DFT results

HISS run on B_C defect near the polar-face SiO₂/4H-SiC interface, 6.4 Å into the 4H-SiC from interface 1, the Si face, (0001), of 4H-SiC against SiO2 (remark: one site in one model; shallow levels aren't counted) finished: stable charge with the Fermi level at the VBM of 4H-SiC = 1 e, stable charge with the Fermi level at the CBM of 4H-SiC = -1 e